Crystal  Space group  Method  Imaginary part of the interband dielectric function at 3 eV  Imaginary part of the interband dielectric function at 5 eV
AgLa2Zn16  R3m  r2SCAN meta-GGA  12  6.1